DFT results

[HISS] anhydrous phase B (Mg14Si5O24), +2% equibiaxial strain in (001), other strain components zero: computed smallest direct gap = 7.531 eV